Simulation summary

[GGA-PBEsol] Y3Ag3Ga8 (C2/m), Zr substituting for Y (17-fold site), 1 in 6: density of states within about 0.4 eV of the Fermi energy = 0.340 states/eV per atom
[r²SCAN+rVV10] I6PbTh (P-31c): mean atomic volume = 44.4 Å³ per atom
[r2SCAN meta-GGA] Nb4CoRu3Al2 (C2): density of states within about 0.4 eV of the Fermi energy = 0.801 states/eV per atom
[r²SCAN+SOC] Ca5GaGe2 (I4/mcm), Si substituting for Ga, 1 in 4 (remark: doubtful: the average over energy may be far from the value at the Fermi level itself, and can even change the other way): density of states within about 0.4 eV of the Fermi energy = 0.542 states/eV per atom